Calculated properties

DFT-PBE gives TlGaTeSe (No. 127) a direction-averaged hole mass mh (harmonic mean) of 0.436 m_0. PET-OMat-S (machine-learned potential) predicts that GaAl2PAs2 (No. 156) has a volume of 22.7 Å³ per atom. PET-OMat-S (machine-learned potential) gives a sheet of MoSe2 (-1.2% uniaxial strain in its plane, at right angles to a shortest lattice vector) (remark: without LO-TO splitting) a maximum zone-center phonon frequency (no LO-TO splitting) of 347 1/cm. MACE-MPA-0 (machine-learned potential) predicts that FeCo3PtNi3 (No. 115) (remark: without LO-TO splitting) has a maximum zone-center phonon frequency (no LO-TO splitting) of 236 1/cm. DFT-PBE gives Sn3GeO8 (No. 47) (remark: doubtful: it includes the strain energy of another functional's geometry) an E − E(Immm ordering) of 19.42 meV atom⁻¹. PET-OMat-S (machine-learned potential) gives Li4YNbN4 (P2/m) (remark: without LO-TO splitting) a maximum zone-center phonon frequency (no LO-TO splitting) of 626 1/cm. Experiment gives Ga0.5In0.5As (alloy, F-43m) a band gap of 0.72 eV (polycrystal, 300 K, direct, n = 5e16 to 2.5e18 cm-3, photoconductivity). PBE0 gives CuPt-ordered InGaAs2 (+3.6% equibiaxial strain in (0001), other strain components zero) (remark: doubtful: the run may have ended in a false, metastable or unconverged electronic or spin state) a calculated minimum direct energy gap of 0.861 eV. DFT (LDA) gives KLiTa2O6 (No. 5) (+2% equibiaxial strain in (010), other strain components zero) (remark: doubtful) a direction-averaged hole mass mh (harmonic mean) of 1.671 m_0. DFT-PBE gives GaAl2SbAs2 (No. 119) a calculated minimum direct energy gap of 0.745 eV. DFT-r2SCAN gives ZnGe2O5 (P-1) a D_calc of 5.778 g/cm^3, an average distance from each atom to its closest neighbor of 1.816 angstrom, a unit-cell edge length a of 5.137 angstrom, a b-axis lattice constant of 5.446 angstrom, a c lattice constant of 6.876 angstrom and an average distance from the Zn site to its 6 nearest neighbors of 2.190 angstrom. In the lab, WS2 (P63/mmc) shows a band gap of 1.35 eV (2H, single crystal, 300 K, indirect, optical absorption). HSE06@PBE predicts that tungstenite (WS2) (No. 194) has a calculated band gap of 1.47 eV. DFT-PBE gives NaLiTe2 (No. 194) (1.5 GPa) a volume of 27.9 Å³ per atom. WC gives Au4NBr (No. 119) a calculated band gap of 0.00 eV. CHGNet 0.3.0 (machine-learned potential) predicts that BaAl2B2O7 (No. 155) (biaxially strained by +1.5% in the (0001) plane) has a strain energy Es of 2.373 meV atom⁻¹ and a mean in-plane stress σ∥ (positive = tensile) of 1.591 GPa. PBE+D3(BJ) gives Hf3ZrS5Se3 (No. 8) a heat of formation of -1.55 eV atom⁻¹. DFT-PBEsol gives elpasolite K2NaAlF6 (-2.25% equibiaxial strain in (111), other strain components zero) an average distance from each atom to its closest neighbor of 2.048 angstrom, a minimum first-shell distance around F of 1.808 angstrom and a maximum distance from F to its first-shell neighbors of 1.808 angstrom.